DFT results

Q: What does r²SCAN molecular dynamics give for the Ga primary knock-on atom (PKA) in GaSb [No. 216] (bonded to 4 Sb, 144-atom cell at 0 K, kicked about 3° off [-1-1-1], 68° from pointing at a bonded neighbour, on a line that passes 2.3 Å from the Sb atom 4.5 Å ahead) (remark: not checked against measurements; from the kinematics of one head-on collision with a free atom)?
A: The threshold Xe ion energy for any lasting displacement damage is 6.67 eV and the minimum electron kinetic energy to reach the recoil threshold for any residual lattice damage is 165 keV.

Task: estimate the r²SCAN molecular dynamics result for the Ga primary knock-on atom (PKA) in GaN [No. 186] (wurtzite structure, bonded to 4 N, 192-atom cell at 0 K, kicked along [-0.52 1 -0.48 0.13], 41° from pointing at a bonded neighbour, on a line that passes 0.5 Å from the Ga atom 3.2 Å ahead) (remark: not checked against measurements; from the kinematics of one head-on collision with a free atom).
Answer: threshold Xe ion energy for any lasting displacement damage 49.4 eV and minimum electron kinetic energy to reach the recoil threshold for any residual lattice damage 799 keV